When tantalum iridium nitride (Ta4Ir2N) (Fd-3m) is calculated with DFT-r2SCAN, the plasma frequency ωp is 2.57 eV, the rms band velocity at the Fermi level is 2.18 ×10⁵ m/s and the electrical resistivity times electron MFP is 18.8 ×10⁻¹⁶ Ω m². We ran DFT-r2SCAN on copper silicide (Cu5Si2) (Cmcm) and found that its plasma frequency ωp is 7.45 eV, its rms band velocity at the Fermi level is 9.07 ×10⁵ m/s, its electrical resistivity times electron MFP is 8.37 ×10⁻¹⁶ Ω m², its plasma frequency along the direction where it is lowest is 5.77 eV, its maximum plasma energy ħω_p is 8.35 eV and its product of resistivity and electron mean free path along the most favourable axis is 6.67 ×10⁻¹⁶ Ω m². When CoIn (P6/mmm) is calculated with DFT-r2SCAN, the plasma frequency ωp is 4.52 eV, the rms band velocity at the Fermi level is 5.20 ×10⁵ m/s, the electrical resistivity times electron MFP is 15.4 ×10⁻¹⁶ Ω m², the plasma frequency along the direction where it is lowest is 3.61 eV, the maximum plasma energy ħω_p is 5.95 eV and the product of resistivity and electron mean free path along the most favourable axis is 9.81 ×10⁻¹⁶ Ω m². We ran DFT-r2SCAN on La3Pd4Ge2Si2 (Immm) and found that its plasma frequency ωp is 3.37 eV, its rms band velocity at the Fermi level is 3.64 ×10⁵ m/s, its electrical resistivity times electron MFP is 17.6 ×10⁻¹⁶ Ω m², its plasma frequency along the direction where it is lowest is 2.69 eV, its maximum plasma energy ħω_p is 3.80 eV and its product of resistivity and electron mean free path along the most favourable axis is 13.6 ×10⁻¹⁶ Ω m². When orthorhombic LaMnO3 is calculated with r2SCAN+U, the plasma frequency ωp is 2.68 eV, the rms band velocity at the Fermi level is 5.64 ×10⁵ m/s, the electrical resistivity times electron MFP is 41.1 ×10⁻¹⁶ Ω m², the plasma frequency along the direction where it is lowest is 2.65 eV, the maximum plasma energy ħω_p is 2.69 eV and the product of resistivity and electron mean free path along the most favourable axis is 39.4 ×10⁻¹⁶ Ω m². When Sr2Co2As2N (C2/m) is calculated with DFT-r2SCAN, the plasma frequency ωp is 1.91 eV, the rms band velocity at the Fermi level is 2.58 ×10⁵ m/s, the electrical resistivity times electron MFP is 37.3 ×10⁻¹⁶ Ω m², the plasma frequency along the direction where it is lowest is 1.39 eV, the maximum plasma energy ħω_p is 2.29 eV and the product of resistivity and electron mean free path along the most favourable axis is 27.1 ×10⁻¹⁶ Ω m². We ran r2SCAN+rVV10 on ordered Ba1.5Sr0.5Au (C2/m) and found that its plasma frequency ωp is 2.24 eV, its rms band velocity at the Fermi level is 3.16 ×10⁵ m/s, its electrical resistivity times electron MFP is 33.3 ×10⁻¹⁶ Ω m², its plasma frequency along the direction where it is lowest is 1.99 eV, its maximum plasma energy ħω_p is 2.48 eV and its product of resistivity and electron mean free path along the most favourable axis is 28.5 ×10⁻¹⁶ Ω m². We ran DFT-r2SCAN on V4Rh5In (P4/mmm) and found that its plasma frequency ωp is 4.02 eV, its rms band velocity at the Fermi level is 3.60 ×10⁵ m/s, its electrical resistivity times electron MFP is 11.8 ×10⁻¹⁶ Ω m², its plasma frequency along the direction where it is lowest is 2.92 eV, its maximum plasma energy ħω_p is 4.47 eV and its product of resistivity and electron mean free path along the most favourable axis is 9.95 ×10⁻¹⁶ Ω m². We ran r2SCAN+rVV10 on ThSb2 (P4/nmm) and found that its plasma frequency ωp is 4.46 eV, its rms band velocity at the Fermi level is 8.19 ×10⁵ m/s, its electrical resistivity times electron MFP is 22.5 ×10⁻¹⁶ Ω m², its plasma frequency along the direction where it is lowest is 2.75 eV, its maximum plasma energy ħω_p is 5.10 eV and its product of resistivity and electron mean free path along the most favourable axis is 18.0 ×10⁻¹⁶ Ω m². We ran DFT-r2SCAN on the Sc-Zr-Nb compound ScZr3Nb (P-1) and found that its plasma frequency ωp is 2.43 eV, its rms band velocity at the Fermi level is 2.32 ×10⁵ m/s, its electrical resistivity times electron MFP is 20.8 ×10⁻¹⁶ Ω m², its plasma frequency along the direction where it is lowest is 2.15 eV, its maximum plasma energy ħω_p is 2.85 eV and its product of resistivity and electron mean free path along the most favourable axis is 16.2 ×10⁻¹⁶ Ω m². When the Sr-Zn-In compound Sr2ZnIn2 (Amm2) is calculated with DFT-r2SCAN, the plasma frequency ωp is 4.65 eV, the rms band velocity at the Fermi level is 6.83 ×10⁵ m/s, the electrical resistivity times electron MFP is 16.5 ×10⁻¹⁶ Ω m², the plasma frequency along the direction where it is lowest is 4.07 eV, the maximum plasma energy ħω_p is 5.62 eV and the product of resistivity and electron mean free path along the most favourable axis is 11.3 ×10⁻¹⁶ Ω m². When BaSrAuGeSi2 (Fmmm) is calculated with DFT-r2SCAN, the plasma frequency ωp is 1.60 eV, the rms band velocity at the Fermi level is 4.56 ×10⁵ m/s, the electrical resistivity times electron MFP is 88.6 ×10⁻¹⁶ Ω m², the plasma frequency along the direction where it is lowest is 1.22 eV, the maximum plasma energy ħω_p is 1.85 eV and the product of resistivity and electron mean free path along the most favourable axis is 69.7 ×10⁻¹⁶ Ω m². We ran r2SCAN+rVV10 on the Rb-Ga-Bi compound RbGa2Bi2 (I4/mmm) and found that its plasma frequency ωp is 3.74 eV, its rms band velocity at the Fermi level is 11.6 ×10⁵ m/s, its electrical resistivity times electron MFP is 41.1 ×10⁻¹⁶ Ω m², its plasma frequency along the direction where it is lowest is 0.80 eV, its maximum plasma energy ħω_p is 4.54 eV and its product of resistivity and electron mean free path along the most favourable axis is 27.9 ×10⁻¹⁶ Ω m². When PrAuSn (P63mc) is calculated with DFT-r2SCAN, the plasma frequency ωp is 1.42 eV, the rms band velocity at the Fermi level is 3.31 ×10⁵ m/s, the electrical resistivity times electron MFP is 134 ×10⁻¹⁶ Ω m², the plasma frequency along the direction where it is lowest is 0.94 eV, the maximum plasma energy ħω_p is 1.61 eV and the product of resistivity and electron mean free path along the most favourable axis is 123 ×10⁻¹⁶ Ω m². When V9GaGeSi (Pmm2) is calculated with DFT-r2SCAN, the plasma frequency ωp is 2.54 eV, the rms band velocity at the Fermi level is 1.73 ×10⁵ m/s, the electrical resistivity times electron MFP is 14.6 ×10⁻¹⁶ Ω m², the plasma frequency along the direction where it is lowest is 2.34 eV, the maximum plasma energy ħω_p is 2.67 eV and the product of resistivity and electron mean free path along the most favourable axis is 13.1 ×10⁻¹⁶ Ω m². When erbium phosphide (ErP) (Fm-3m) is calculated with DFT-r2SCAN, the plasma frequency ωp is 2.05 eV, the rms band velocity at the Fermi level is 6.68 ×10⁵ m/s and the electrical resistivity times electron MFP is 79.9 ×10⁻¹⁶ Ω m².